| Crystal | System | Theory | Remark | Result |
|---|---|---|---|---|
| reaction MoCp(CO)(NO)* → MoCp(NO)* + CO* on Mo(110) | - | optB88-vdW//rev-vdW-DF2 | this method puts whole depositions too far uphill | reaction energy E_rxn, non-interacting separate adsorbates 0.83 eV |
| bare Ru(0001) | reaction HfCpCl3 → Hf(C5H5)Cl2* + Cl* (HfCpCl3 = trichloro(cyclopentadienyl)hafnium) at a full inhibitor layer of aniline (bound by aniline → C6H6N* + ½ H2; 1.9 per nm²), less one molecule per cell,, 1.57 nm² cell | rev-vdW-DF2//r2SCAN+rVV10 | not checked against measurements | energy of the adsorbed products relative to the separated reactants -2.54 eV |